First-principles data

crystal & case & functional & remark & ΔE_f (q = 0) at a hydrostatic volume change ΔV/V_0 = -1.5% [meV] & ΔE_f (q = 0) at a hydrostatic volume change ΔV/V_0 = +1.5% [meV] & change in defect formation energy at -2% biaxial strain in the (001) plane for charge state 0 [meV] & change in defect formation energy at +2% biaxial strain in the (001) plane for charge state 0 [meV] & strain-induced shift in formation energy for the lowest-energy defect orientation, uniaxial stress along [100], -1% strain, q = 0 [meV] & strain-induced shift in formation energy for the lowest-energy defect orientation, uniaxial stress along [100], +1% strain, q = 0 [meV] \\
\hline
α-GaN & complex of substitutional Si on the Ga site and substitutional Li on the Ga site (SiGa–LiGa), in its lowest form at each charge & HSE & not checked against measurements & -64 & 52 & -107 & 46 & -16 & 8 \\